Calculated properties

When L12 TiCo$_{3}$ (-3% equibiaxial strain in (110)) is calculated with PET-OMat-S (machine-learned potential), the strain energy E$_{s}$ is 25.19 meV atom⁻¹ and the average in-plane stress (σ$_{xx}$ + σ$_{yy}$)/2 (tensile > 0) is -12.55 GPa.

We ran MACE-MPA-0 (machine-learned potential) on Co$_{2}$Al$_{3}$ in P-3m1 (+1% equibiaxial strain in (11-20)) and found that its strain energy E$_{s}$ is 2.266 meV atom⁻¹ and its average in-plane stress (σ$_{xx}$ + σ$_{yy}$)/2 (tensile > 0) is 2.596 GPa.